First-principles data

crystal & symmetry & system & functional & density of states within about 0.4 eV of the Fermi level [states/eV per atom] \\
\hline
Hf2PtAl2 & P4/mbm & neutral Pt_i, supercell of 40 atoms & DFT (PBEsol) & 0.352 \\